Calculations on B in place of Si with additional H near the interface of amorphous SiO₂ atop amorphous InGaZnO₄ in model 2 (3.0 Å into the amorphous SiO2 from interface 1) with r²SCAN (remark: one site in one model; this method missed its lab check) yield an O–H bond length in charge state 0 of 0.960 Å, a harmonic O-H stretch wavenumber, charge state 0 of 3848 cm^-1, a fundamental O-H stretch frequency (anharmonic), charge state 0 of 3683 cm^-1, a harmonic O-D stretch wavenumber at charge state 0 of 2801 cm^-1 and an O-D stretch frequency including anharmonicity, defect charge 0 of 2713 cm^-1. With r²SCAN, we obtain for Mg replacing In, plus added H, near the interface of an amorphous HfO₂ layer on amorphous In₂O₃ (3.0 Å into the amorphous In2O3 from interface 1) (remark: one site in one model; its depth differs with its charge; this method missed its lab check) an O–H bond length in charge state +2 of 0.979 Å, a harmonic O-H stretch wavenumber, charge state +2 of 3480 cm^-1, a fundamental O-H stretch frequency (anharmonic), charge state +2 of 3234 cm^-1, a harmonic O-D stretch wavenumber at charge state +2 of 2533 cm^-1 and an O-D stretch frequency including anharmonicity, defect charge +2 of 2404 cm^-1. With r²SCAN, we obtain for the oxygen vacancy after H addition in the near-interface region of Al₂O₃ (amorphous) on In₂O₃(001) (bixbyite) (2.4 Å into the bixbyite In2O3 from interface 1) (remark: one site in one model; the passivant doesn't stay bonded at the defect; its depth differs with its charge; this method missed its lab check) an O–H bond length in charge state +3 of 0.997 Å, a harmonic O-H stretch wavenumber, charge state +3 of 3137 cm^-1, a fundamental O-H stretch frequency (anharmonic), charge state +3 of 2770 cm^-1, a harmonic O-D stretch wavenumber at charge state +3 of 2284 cm^-1 and an O-D stretch frequency including anharmonicity, defect charge +3 of 2094 cm^-1. Calculations on O vacancy with added H near the amorphous HfO₂/amorphous In₃GaZn₂O₈ interface (0.1 Å into the amorphous HfO2 from interface 1) with r²SCAN (remark: one site in one model; the passivant doesn't stay bonded at the defect; this method missed its lab check) yield an O–H bond length in charge state +3 of 0.966 Å, a harmonic O-H stretch wavenumber, charge state +3 of 3717 cm^-1, a fundamental O-H stretch frequency (anharmonic), charge state +3 of 3526 cm^-1, a harmonic O-D stretch wavenumber at charge state +3 of 2706 cm^-1 and an O-D stretch frequency including anharmonicity, defect charge +3 of 2605 cm^-1. With r²SCAN, we obtain for W replacing Ga, plus added H, near the interface of an amorphous Al₂O₃ layer on amorphous InGaZnO₄ (0.5 Å into the amorphous InGaZnO4 from interface 1) (remark: one site in one model; the passivant doesn't stay bonded at the defect; this method missed its lab check) an O–H bond length in charge state +4 of 0.977 Å, a harmonic O-H stretch wavenumber, charge state +4 of 3554 cm^-1, a fundamental O-H stretch frequency (anharmonic), charge state +4 of 3347 cm^-1, a harmonic O-D stretch wavenumber at charge state +4 of 2588 cm^-1 and an O-D stretch frequency including anharmonicity, defect charge +4 of 2478 cm^-1. Calculations on Hf on Zn's site with added H near the interface of amorphous Al2O3 on amorphous InGaZn4O7 (2.3 Å into the amorphous InGaZn4O7 from interface 1) with r²SCAN (remark: one site in one model; this method missed its lab check) yield an O–H bond length in charge state +3 of 0.988 Å, a harmonic O-H stretch wavenumber, charge state +3 of 3239 cm^-1, a fundamental O-H stretch frequency (anharmonic), charge state +3 of 2913 cm^-1, a harmonic O-D stretch wavenumber at charge state +3 of 2358 cm^-1 and an O-D stretch frequency including anharmonicity, defect charge +3 of 2187 cm^-1.